DFT results

[r2SCAN] MgBeSiO₄ (100) (space group #62): surface energy = 1.0 J/m2
[r²SCAN+rVV10] LiY₃MgAs₄ (101̄7) (space group #160): surface energy = 0.8 J/m2
[r2SCAN] Ba₂Sn₃O₈ (311̄) (space group #12): surface energy = 0.7 J/m2
[r2SCAN] YTc2 (space group P63/mmc), (10-11) surface: surface energy = 2.0 J/m2